DFT results

Crystal; Case; Method; Remark; C_Q (e²qQ/h) of ¹⁷O [MHz]; Electric-field-gradient (EFG) asymmetry η
amorphous InGaZnO₄ (a-InGaZnO₄); O atom (bonded to 3 In and 1 Ga at 1.83 to 2.27 Å), defect-free, quenched sample 5; r2SCAN; "such values missed their lab check; a learned potential made the glass"; -2.23; 0.70